First-principles data

- LiLaVO₄ in P4/nmm, No. 129, (100) surface plane, 7.6 Å film: r2SCAN meta-GGA net magnetic moment μ 0.14 μ_B/atom
- MnRuO₃ in R3c, No. 161: GGA-PBE net magnetic moment μ 0.60 μ_B/atom
- Mn₂Fe₂Co₁₀NiPd in I4/mmm, No. 139: LDA (VWN) net magnetic moment μ 1.15 μ_B/atom
- Fe2Co2PdPtMn2 in R3m: GGA-PBEsol net magnetic moment μ 2.12 μ_B/atom
- CrPS₄, two-dimensional crystal: GGA-PBEsol net magnetic moment μ 0.50 μ_B/atom
- KTiS₂ in R-3m, No. 166, (11-20) surface plane, 7.3 Å film: GGA-PBE net magnetic moment μ 0.23 μ_B/atom
- alpha-FeSO₄: HSE06 hybrid DFT net magnetic moment μ 0.67 μ_B/atom
- Ni: RPBE net magnetic moment μ 0.65 μ_B/atom [experiment: saturation moment per atom 0.6 μB (bulk value)]
- CrMnAs₂ in Pmc2₁, No. 26, (010) surface plane, 18.2 Å film: DFT-LDA net magnetic moment μ 0.92 μ_B/atom
- La₃VO₆ in P-62m, No. 189: HSEsol net magnetic moment μ 0.20 μ_B/atom
- Cr₂SeTe in P4mm, No. 99, two-dimensional crystal, 1 layer: rev-vdW-DF2 (remark: doubtful) net magnetic moment μ 0.16 μ_B/atom
- RuFeCTe in Pmn2₁, No. 31: PBE+D3(BJ) net magnetic moment μ 0.36 μ_B/atom
- L11 NiCu in R-3m, (10-10) surface, 5.8 Å film: WC net magnetic moment μ 0.23 μ_B/atom
- ilmenite NiTiO₃ in R-3, No. 148, (0001) surface plane, 9.0 Å film: GGA-PBE (remark: not the ground state) net magnetic moment μ 0.40 μ_B/atom
- GdC₂ in I4/mmm, No. 139, (110) surface plane, 5.2 Å film: GGA-PBEsol (remark: not the ground state) net magnetic moment μ 2.31 μ_B/atom
- RhCo in R-3m, No. 166, (10-10) surface plane, 6.0 Å film: DFT-LDA net magnetic moment μ 1.07 μ_B/atom
- TiVMo₂O₈ in P-1, No. 2: RPBE net magnetic moment μ 0.08 μ_B/atom
- CaMnSi in P4/nmm, No. 129, (100) surface plane, 5.9 Å film: GGA-PBE net magnetic moment μ 0.70 μ_B/atom
- HfVO₄ in Cmmm, No. 65, (010) surface plane, 9.9 Å film: r2SCAN meta-GGA net magnetic moment μ 0.17 μ_B/atom
- D03 Fe₃Ga, (110) surface plane, 8.0 Å film: DFT-LDA net magnetic moment μ 1.60 μ_B/atom
- Zr₄CrN₅ in Immm, No. 71, (010) surface plane, 4.5 Å film: HSE06 hybrid DFT net magnetic moment μ 0.23 μ_B/atom
- SnPbFeTaO₆ in F-43m, No. 216: GGA-PBEsol (remark: not the ground state) net magnetic moment μ 0.49 μ_B/atom
- VCo₂Sn in Fm-3m, No. 225, (110) surface plane, 4.2 Å film: r2SCAN meta-GGA (remark: doubtful) net magnetic moment μ 0.20 μ_B/atom
- FeCoB₂ in Pmn2₁, No. 31: GGA-PBE net magnetic moment μ 0.28 μ_B/atom